First-principles data

| formula | system | method | remark | log10 D (cm²/s) at 100 °C, q = +1 | log10 D (cm²/s) at 200 °C, q = +1 | log10 D (cm²/s) at 300 °C, q = +1 | log10 D (cm²/s) at 400 °C, q = +1 |
|---|---|---|---|---|---|---|---|
| interstitial H in amorphous In-Ga-Zn-O with an In:Ga:Zn atomic ratio of 2:1:3 | 162-atom supercell, sample 1 | HISS + transition-state theory with r2SCAN prefactors | a learned potential made the glass; the activation energy is too high, to judge by measurements | -21.3 | -17.1 | -14.4 | -12.4 |